Computed values

| crystal | space group | functional | calculated energy gap [eV] |
|---|---|---|---|
| Mo2 Pt5 Rh2 | C2/m, #12 | TASK | 0.00 |